Calculated properties

## ordered PbS0.75Te0.25 in #1
PBE results
energy per atom referenced to the C2/m atomic arrangement: -0.029 meV/atom

## ScInN2 in P4/mmm
WC results
remark: doubtful: it includes the strain energy of another functional's geometry
energy per atom referenced to the C2/m atomic arrangement: 22.45 meV/atom

## PtSSe in #2, P-1 atomic arrangement with 54% mixed pairs
PBE results
remark: doubtful: it includes the strain energy of another functional's geometry
energy per atom referenced to the C2/m atomic arrangement: 3.266 meV/atom

## Pb2SeTe in Cm
PET-OMat-S (machine-learned potential) results
energy per atom referenced to the C2/m atomic arrangement: -5.861 meV/atom

## CaZrC4 in #2, P-1 atomic arrangement with 50% mixed pairs
LDA results
remark: doubtful: it includes the strain energy of another functional's geometry
energy per atom referenced to the C2/m atomic arrangement: 0.040 meV/atom

## ordered LiTa0.5Nb0.5O3 in #15
PBE results
remark: doubtful: it includes the strain energy of another functional's geometry
energy per atom referenced to the C2/m atomic arrangement: 0.670 meV/atom

## ordered KCl0.5Br0.5 in #166
SevenNet-0+D3(BJ) (machine-learned potential) results
energy per atom referenced to the C2/m atomic arrangement: -1.702 meV/atom

## YScIn2N4 in Cm
SevenNet-l3i5 (machine-learned potential) results
energy per atom referenced to the C2/m atomic arrangement: 23.42 meV/atom